compound	symmetry	theory	remark	heat of formation [eV atom⁻¹]
SnGeSe4	C2/m	PET-OMAD-S+D3(BJ) (machine-learned potential)	doubtful: it relaxed to a cell whose proportions differ from the given one's by over 8%	-0.26
Zr2Pt2GeSi	R3m	LDA	doubtful: it includes the strain energy of another functional's geometry	-1.05
RbKLi2Te2	P4mm	PET-OMat-S+D3(BJ) (machine-learned potential)	-	-1.10
Mg6ZnAl	Amm2	PET-OMAD-S (machine-learned potential)	-	0.02
ZrPtGa2	Cmcm	PBEsol	-	-0.83
LuRu2	Fd-3m	WC	-	-0.31
Sc3NiZn2	P4/mmm	LDA	-	-0.44
CdZn3Se3Te	P3m1	r²SCAN	-	-0.70